An O atom (bonded to 1 H at 0.96 Å and 3 In at 2.20 to 2.40 Å; bonded to the added H; 2.5 Å into the amorphous InGaZn4O7 from the interface) at interstitial H (charge +1; 2.1 Å into the amorphous InGaZn4O7 from the interface) in a stack of non-crystalline Al$_{2}$O$_{3}$ layer over a non-crystalline InGaZn$_{4}$O$_{7}$ underlayer was studied in PBEsol ΔSCF on HSE06 geometries (remark: atoms' shifts narrowly missed their lab check; one small model of the interface), where its ΔBE (O 1s, same atom, with defect minus without) equals 2.47 eV, its O 1s binding-energy shift excluding final-state screening, vs. the same atom with no defect equals 1.63 eV and its screening part of the defect-induced O 1s core-level shift (same atom, with vs. without the defect) equals 0.84 eV.